Calculated properties

Compound	Symmetry	Case	Functional	Remark	Result
SrHf₁₄Si₉	Cm, monoclinic	near configuration	hybrid DFT (HSE06)	-	electronic DOS in a window of about ±0.4 eV centered on the Fermi energy 0.390 states/eV per atom
(112̄0) Ti₂TaNbC₃ surface	R3m, rhombohedral	7.7 Å slab	r2SCAN+SOC	doubtful: it includes the strain energy of another functional's geometry	surface energy σ 3.3 J/m2